Calculated properties

According to r²SCAN, Pt6Cu5As in Immm has a magnetic moment per atom of 0.00 Bohr magnetons per atom. According to HSE06, Lu5MgAl5SiO18 in P2_1 has a calculated band gap E_g of 7.63 eV. According to HSE06+D3, BaWS4 in I4_1/a has a calculated minimum vertical gap between the valence and conduction bands of 2.30 eV, a calculated energy gap including spin-orbit interaction of 2.23 eV, a ρ of 4.59 g/cm³ and an energy relative to competing phases of 203 meV/atom. At the r²SCAN+rVV10 level, OsIr2 in Immm shows a cell volume per atom of 14.0 Å³/atom.